Calculated properties

formula	space group	case	theory	remark	result
non-crystalline In–Ga–Zn oxide with [In]:[Ga]:[Zn] = 5:1:3	-	O atom (neighbours Zn at 1.96 Å (which has 4 O), Zn at 1.98 Å (4 O), In at 2.16 Å (5 O), In at 2.28 Å (6 O)), pristine, quenched model 3, 1 eV broadening, energies calibrated against the measured ZnO peak	LAK with a full core hole on r2SCAN geometries	such values missed their lab check; a learned potential made the glass	oxygen K-edge XAS onset (0.25 Mb cross-section threshold) 531.92 eV; spectral centroid Ec of the oxygen K-edge absorption in the range 528 to 548 eV 538.26 eV; O K-edge XANES peak energy (peak 1 of 2) 533.8 eV; O K-edge absorption peak energy (2nd of 2 peaks) 537.2 eV
H-transfer step from adsorbed CNH2 to the W(110) surface, CNH2* → CNH* + H*	-	-	optB88-vdW//rev-vdW-DF2	the same calculation in rev-vdW-DF2 missed its lab check	intrinsic activation energy of the surface step, from the adsorbed reactant 1.22 eV
a-Si3N4 with 4.3 NH2/nm² and 4.3 NH/nm²	-	reaction N-H* + MoO2Cl2 → N-MoO2Cl* + HCl at a full inhibitor layer of trichloro(propyl)silane (bound by Si(nPr)Cl3 + H* → SiC3H7Cl2* + HCl; 2.6 per nm²), less one molecule per cell,, A = 1.16 nm² per cell	rev-vdW-DF2//r2SCAN+rVV10	not checked against measurements; its edge-sharing tetrahedra may be unusually reactive; one patch of a glass that a learned potential made; the slab has a lower form	overall energy change of reaction from isolated reactants to isolated products 0.30 eV
CoSi2 (cobalt disilicide)	Fm-3m	copper diffusion via vacancies, Si-site substitutional–vacancy pair, vacancy also on the Si site	r²SCAN	a structure wasn't relaxed in its final electronic state	net Bader charge of the Cu atom in the transition state -0.04 e; transition-state copper magnetic moment 0.0 μ_B; defect relaxation volume in the saddle-point configuration -2.5 Å^3; shortest Cu–Si separation in the transition-state geometry 2.40 Å; shortest Cu–Co separation in the transition-state geometry 2.44 Å
Si3H8* → SiH3SiH2SiH2* + H* on the Si/Ti-terminated C54-TiSi2(131) surface (lattice parameters a < b < c)	-	-	RPBE//rev-vdW-DF2	not checked against measurements; a bond is so stretched that an adsorbate may be little more than its pieces	surface reaction energy ΔE, each adsorbate in its own cell -0.66 eV
wurtzite AlN	P63mc	interstitial N next to interstitial N, in its lowest form at each charge	r²SCAN	not checked against measurements	ΔV_rel (q = +2, EF = EV) 19.0 Å^3; relaxation volume at charge +2, Fermi level at the bottom of the conduction band 32.5 Å^3; slope of defect formation energy vs. (001) biaxial tensile strain, charge state +2, Fermi level at VBM -360 meV/%; minimum ∂E_form/∂ε over orientations, uniaxial tension along [100] with lateral relaxation, charge state +2, Fermi level at Ev -186 meV/%; max ∂E_form/∂ε for [100] uniaxial stress, tension positive, maximum taken over orientations, charge state q = +2, εF = VBM -14 meV/%
pair of bare Cu(111) and, as its reference, amorphous TiO2 with 4.1 OH/nm²	-	initial uptake of bis(cyclopentadienyl)dimethylhafnium with no inhibitor, at 10 Pa precursor	transition-state theory on rev-vdW-DF2//r2SCAN+rVV10 (no better than guessing on published processes)	this method missed its lab check on sticking probabilities; first steps on ideal surfaces, not a film's selectivity; one patch of a glass that a learned potential made; the limits are for a further step that takes 1 s or no time; this approach missed its lab check on selectivity; uptake on Cu(111) may be too high	lower bound on the orders of magnitude by which uptake is faster on Cu(111) than on TiO2 at 150 °C -12.9; lower bound on the orders of magnitude by which uptake is faster on Cu(111) than on TiO2 at 250 °C -11.2; lower bound on the orders of magnitude by which uptake is faster on Cu(111) than on TiO2 at 350 °C -9.4; upper end of the range of log10(rate on Cu(111) / rate on TiO2) for uptake at 150 °C -7.2; upper end of the range of log10(rate on Cu(111) / rate on TiO2) for uptake at 250 °C -6.4; upper end of the range of log10(rate on Cu(111) / rate on TiO2) for uptake at 350 °C -5.4
Si–Si bond breaking by H3PO4 attack on SiH2(SiH3)-SiH3 in water (cluster model for Si)	-	3 more waters included explicitly, 1 mol dm⁻³ etchant, proceeds directly with no adduct	LC-ωPBE-D3(BJ)/SMD//B3LYP-D4	this method missed its lab check	effective activation Gibbs energy at 25 °C (maximum rise above the lowest preceding minimum, reactants included) 142.8 kJ/mol; log10 k (Eyring, per bond, k in s⁻¹, 25 °C, 1 M etchant) -12.2
gas-phase dissociative ionization e⁻ + MeC≡CMe → CH3CCCH2⁺ + H + 2 e⁻	-	parent molecule: 2-butyne	PBE0-D3(BJ)//ωB97X-D3(BJ)	-	Eth (thermochemical, 0 K) 11.55 eV
third transition state in the aqueous cleavage of the Si-N bond of Si(NH2)2F-NHSiH3 (a cluster model of silicon nitride) by acetic acid	-	3 further explicit waters, etchant at 1 mol/L, associative path; at this point: 2 H transfers	ωB97M-V/SMD//B3LYP-D4	-	Si–N(leaving group) Wiberg bond index 0.78; IAO atomic charge at the Si centre 1.81 e; IAO charge on the leaving N -1.18 e
the aqueous conversion of [In(HSO4)(H2O)5]²⁺ (octahedral, singlet, ligand bound by 1 sulfuryl O, protonated at sulfuryl O) to [In(HSO4)(H2O)6]²⁺ (capped trigonal prismatic, singlet, ligand bound by 1 sulfuryl O, protonated at sulfuryl O)	-	balanced by liquid water; ligand, in any protonation state: sulfate	ωB97M-V/SMD//B3LYP-D4 with 12 explicit outer waters and a learned potential's vibrations	not checked against measurements; unsure by about 10 kJ/mol	standard Gibbs energy change at 25 °C 30.0 kJ/mol
MoSi2 (molybdenum disilicide)	I4/mmm	random substitution of silicon by germanium, 3.2 defects per 100 lattice sites, i.e. 5% of the Si sublattice	GGA-PBEsol	-	typical nearest-neighbor distance d(Ge–Ge) 5.15 Å; typical interatomic distance from germanium to the closest molybdenum atom 2.63 Å; typical interatomic distance from germanium to the closest silicon atom 2.62 Å; typical nearest-neighbor distance d(Mo–Mo) 3.18 Å; typical interatomic distance from molybdenum to the closest silicon atom 2.59 Å; typical nearest-neighbor distance d(Si–Si) 2.58 Å
neutral gas-phase Zr atom	-	spin-polarized, lowest-energy state found	scalar-relativistic r2SCAN	r2SCAN's free Zr atom has a configuration that isn't the lowest in CCSD(T)	net number of unpaired spins 4; highest occupied orbital energy -3.19 eV
ion-pair production in the gas phase (e + SbH2F → SbHF⁺ + H⁻ + e)	-	-	PBE0-D3(BJ)//ωB97X-D3(BJ)	not checked against measurements	Eth (thermochemical, 0 K) 10.80 eV
wurtzite gallium(III) nitride	-	complex formed by substitutional fluorine on the nitrogen site and a vacancy on the gallium sublattice (F_N–V_Ga), charge +2, spin 3/2, about Cs symmetry, nucleus: Ga with 4 N at 1.93 to 1.95 Å, 1.94 Å from the atom with the most spin, mean of 2 alike	PBEsol on HSE06 geometries	a state with opposed spins is lower; the ground state is unsure	nuclear quadrupole coupling constant (NQCC) of gallium-69 10.9 MHz; spin-up minus spin-down electron count in the atom's Voronoi cell -0.001 electrons
gas-phase reaction Co(acac)(cod) → Co(cod) + acac	-	acac: acetylacetonato, cod: 1,5-cyclooctadiene	ωB97M(2)//PBE0-D3(BJ)	not checked against measurements; far from the other functionals; a ground state's spin is unsure	bond-breaking enthalpy at 298 K 372.5 kJ/mol
tetragonal PbTiO3	P4mm	Ru on Pb's site	r²SCAN	the spin is unsure	number of unpaired electrons in the +4 charge state 0.0; number of unpaired electrons in the +1 charge state 3; number of unpaired electrons in the 0 charge state 2; number of unpaired electrons in the -1 charge state 1; number of unpaired electrons in the -2 charge state 0.0; μ_Ru in the PAW sphere at defect charge state q = +1 2.37 μ_B
C15 ZrMo2	Fd-3m	geometry optimized at the r²SCAN level	r2SCAN + spin-orbit coupling	-	ρ₀λ figure of merit in the constant-mean-free-path approximation 12.0 ×10⁻¹⁶ Ω m²
initially clean TiN(100) with 11.2 nm⁻² of N replaced, each by 2 O	-	removal of one surface atom as Ti(g), surface area of 0.71 nm² per cell	rev-vdW-DF2//r2SCAN+rVV10	not checked against measurements; a rebuilt layer, which a real surface needn't reach; an upper bound	lowest removal energy found among the sites, with any ligands supplied by the surface 8.49 eV
the gas-phase ligand exchange HfF4 + SiH2Cl2 → HfClF3 + SiH2ClF	-	-	PW6B95-D3(BJ)//ωB97X-D3(BJ)	not checked against measurements	heat of reaction ΔH at 298 K -23.2 kJ/mol
SiH3SiH2SiH2(ads) → SiH2SiH2(ads) + SiH3(ads) on δ-Ni2Si(100) with Ni termination, axes b < a < c	-	-	harmonic transition-state theory on rev-vdW-DF2	this method missed its lab check on barriers; an earlier saddle may be higher	log10 of the reverse rate coefficient in s⁻¹ per surface site at 300 °C, for unit coverages of the reacting species 6.2
second transition state in the aqueous cleavage of the P-O bond of PO(OH)2-OSi(OH)3 (a cluster model of phosphosilicate glass) by acid hydrolysis with H3O⁺	-	3 further explicit waters, etchant at 1 mol/L, associative path; at this point: P-O breaks and 2 H transfers	ωB97M-V/SMD//B3LYP-D4	-	P–O(leaving group) Wiberg bond index 0.33; IAO atomic charge at the P centre 2.25 e; IAO charge on the leaving O -0.96 e
Pt2Al3	P-3m1	-	GGA-PBEsol	not checked against measurements	ρ₀λ product along a (constant mean free path approximation) 14.3 ×10⁻¹⁶ Ω m²; ρλ along the c axis at constant λ 27.5 ×10⁻¹⁶ Ω m²; ρλ averaged over directions at constant λ 17.0 ×10⁻¹⁶ Ω m²
alpha-quartz germania	P3121	substitutional nitrogen on the oxygen site (N_O), q = 0, S = 1/2, approximately C1 symmetry	DD-PBE0 on HSE06 geometries	-	combined contribution of all germanium atoms to the net spin magnetisation 0.00 electrons; combined contribution of all nitrogen atoms to the net spin magnetisation 0.93 electrons; combined contribution of all oxygen atoms to the net spin magnetisation 0.06 electrons
InGaZnO4	P2/m	Rh on Ga's site, with its cations ordered, in its lowest form at each charge	DD-r2SCAN	the supercell may bias an open shell's anisotropy; not checked against measurements	lowest principal elastic dipole moment at charge 0 (positive sign: defect expands the lattice) 4.0 eV; middle principal value of the elastic dipole tensor Pij at q = 0 (positive = expands the crystal) 6.6 eV; largest principal value of the elastic dipole tensor in charge state 0 (positive for lattice expansion) 7.7 eV
free-standing (111) slab of polar orthorhombic (Pca21) HfO2 with 8 cation layers	-	c as the polar axis, uptake of 4 H2O per surface plus transfer of 1 H⁺ from the positive to the negative surface, cell area 45 Å²	PBEsol on r2SCAN+rVV10 geometries	not checked against measurements; some molecules are loosely bound and turn easily; sensitive to the arrangement of H	vacuum level step across the film (positive-polarization side minus negative-polarization side) 1.11 eV
Al adatom on Al/Sc-terminated C15 Al2Sc(110)	-	bulk-truncated surface, most stable termination	GGA-PBEsol	the same calculation in r2SCAN missed its lab check on pure metals' adatoms; a lower path may exist; this ideal face wouldn't be stable in equilibrium	activation energy for migration across [-110] 1.85 eV
interstitially incorporated Sb in amorphous Ta2N	-	initially placed in the largest voids and relaxed, averaged over sites	PBEsol on r2SCAN geometries	the same calculation in r2SCAN missed its lab check; a learned potential made the glass; other atoms move most in some hops; the glass settled further at some sites; some hops don't start from their lowest state; single hops understate the barrier to diffusion	lowest hopping barrier (single jump) 2.16 eV; E_sol(TS) of the lowest-barrier hop, ref. bulk Sb 2.32 eV
clean (110) surface of RuAl	-	Hf atom (in C11H22HfN3; bonded to 3 N and C, and to Ru and Al of the surface) of reacted HfCp(NMe2)3 (split into C11H22HfN3 (on Al and Ru) and H (on Ru)), θ = 1.00 nm⁻²	RPBE ΔSCF on r2SCAN+rVV10 geometries	its lab check passed, but had no case like this; its calibration, in a metal, may not carry over; other products may be lower; less sure for a transition metal in a compound	Hf 4f7/2 BE (vs. EF, one-point calibration to experiment) 15.11 eV
aqueous conversion of [BiCl(OH)(H2O)4]⁺ (pentagonal pyramidal, singlet) to [BiCl(OH)(H2O)2]⁺ (seesaw, singlet)	-	mass-balanced with liquid-phase water	ωB97M-V/SMD//B3LYP-D4 with no outer waters	not checked against measurements	standard Gibbs energy change at 25 °C -5.7 kJ/mol
single F-for-O substitution in an amorphous oxide with cation composition In:Ga:Zn = 2:1:1	-	EF = EC, relative to ½F2 and ½O2, O site with In neighbors at 2.10, 2.17, 2.19 and 2.38 Å in the pristine host	r²SCAN	a learned potential made the glass; not checked against measurements; one site in one model	formation energy at charge +1 -0.92 eV
gas-phase reaction HF + Si(O)(OSiH3)2 → SiF(OH)(OSiH3)2	-	second reactant: a molecular model of a silanone, which is an Si=O; surface modeled: silica	CCSD(T)//ωB97X-D3(BJ)	not checked against measurements	heat of reaction ΔH at 298 K -339.3 kJ/mol